DFT results

We ran r2SCAN and HSE06 on Eu7Cl2F12 in P-6, No. 174 and found that its elastic stiffness constant C11 is 119 GPa, its elastic stiffness constant C12 is 57.1 GPa, its elastic stiffness constant C13 is 48.9 GPa, its elastic stiffness constant C33 is 109 GPa and its elastic stiffness constant C44 is 32.1 GPa.

We ran r2SCAN+rVV10 and r2SCAN on SbAsP2 in Cm and found that its elastic stiffness constant C11 is 47.1 GPa, its elastic stiffness constant C12 is 15.7 GPa, its elastic stiffness constant C13 is 8.2 GPa, its elastic stiffness constant C22 is 132 GPa, its elastic stiffness constant C23 is 37.3 GPa and its elastic stiffness constant C33 is 34.7 GPa.

When Zn4Se3S in P-43m, No. 215 is calculated with r²SCAN, the elastic stiffness constant C11 is 94.0 GPa, the elastic stiffness constant C12 is 55.4 GPa and the elastic stiffness constant C44 is 43.2 GPa.

We ran r²SCAN on NaYMgWO6 in P21 and found that its elastic stiffness constant C11 is 243 GPa, its elastic stiffness constant C12 is 95.5 GPa, its elastic stiffness constant C13 is 89.3 GPa, its elastic stiffness constant C22 is 243 GPa, its elastic stiffness constant C23 is 90.9 GPa and its elastic stiffness constant C33 is 234 GPa.

We ran r2SCAN and HSE06 on SrLaMgRuO6 in Pc, No. 7 and found that its elastic stiffness constant C46 is -1.7 GPa.

When Sr4BiSbO in I4mm, No. 107 is calculated with r2SCAN+rVV10 and r2SCAN, the elastic stiffness constant C11 is 91.2 GPa, the elastic stiffness constant C12 is 22.6 GPa, the elastic stiffness constant C13 is 23.5 GPa, the elastic stiffness constant C33 is 59.9 GPa, the elastic stiffness constant C44 is 25.7 GPa and the elastic stiffness constant C66 is 36.1 GPa.

When Ba2MgZrS5 in Cmc2_1, No. 36 is calculated with r2SCAN+rVV10 and r2SCAN, the elastic stiffness constant C44 is 27.3 GPa, the elastic stiffness constant C55 is 31.1 GPa and the elastic stiffness constant C66 is 32.9 GPa.

When chalcopyrite AgAlSe2 in I-42d is calculated with r²SCAN, the elastic stiffness constant C11 is 78.3 GPa, the elastic stiffness constant C12 is 51.2 GPa, the elastic stiffness constant C13 is 51.7 GPa, the elastic stiffness constant C33 is 69.2 GPa, the elastic stiffness constant C44 is 21.4 GPa and the elastic stiffness constant C66 is 26.5 GPa.

When BiMg2InO6 in R3, No. 146 is calculated with r²SCAN, the elastic stiffness constant C11 is 267 GPa, the elastic stiffness constant C12 is 111 GPa, the elastic stiffness constant C13 is 88.2 GPa, the elastic stiffness constant C33 is 229 GPa, the elastic stiffness constant C44 is 79.0 GPa and the elastic stiffness constant C14 is 3.8 GPa.

When AgMgGaSe3 in Cm, No. 8 is calculated with r2SCAN+rVV10 and r2SCAN, the elastic stiffness constant C11 is 86.8 GPa, the elastic stiffness constant C12 is 34.8 GPa, the elastic stiffness constant C13 is 46.5 GPa, the elastic stiffness constant C22 is 79.9 GPa, the elastic stiffness constant C23 is 45.1 GPa and the elastic stiffness constant C33 is 86.2 GPa.

We ran r²SCAN on La4Ga6O15 in Ima2, No. 46 and found that its elastic stiffness constant C11 is 208 GPa, its elastic stiffness constant C12 is 81.0 GPa, its elastic stiffness constant C13 is 91.8 GPa, its elastic stiffness constant C22 is 208 GPa, its elastic stiffness constant C23 is 101 GPa and its elastic stiffness constant C33 is 221 GPa.

We ran r2SCAN+rVV10 and r2SCAN on AgZnGaTe3 in Cm, No. 8 and found that its elastic stiffness constant C11 is 86.1 GPa, its elastic stiffness constant C12 is 29.5 GPa, its elastic stiffness constant C13 is 36.3 GPa, its elastic stiffness constant C22 is 77.3 GPa, its elastic stiffness constant C23 is 38.6 GPa and its elastic stiffness constant C33 is 78.5 GPa.

We ran r²SCAN on Ca2BeSi2O7 in P-421m and found that its elastic stiffness constant C11 is 225 GPa, its elastic stiffness constant C12 is 81.8 GPa, its elastic stiffness constant C13 is 60.8 GPa, its elastic stiffness constant C33 is 208 GPa, its elastic stiffness constant C44 is 49.5 GPa and its elastic stiffness constant C66 is 93.6 GPa.

When LaYO3 (lanthanum yttrium oxide) in C2, No. 5 is calculated with r²SCAN, the elastic stiffness constant C46 is 0.3 GPa.

When Ti2O2F3 in Cc, No. 9 is calculated with r2SCAN+U and HSE06, the elastic stiffness constant C46 is -14.5 GPa.

We ran r²SCAN on BaMgF4 in Cmc21 and found that its elastic stiffness constant C44 is 25.1 GPa, its elastic stiffness constant C55 is 56.1 GPa and its elastic stiffness constant C66 is 32.9 GPa.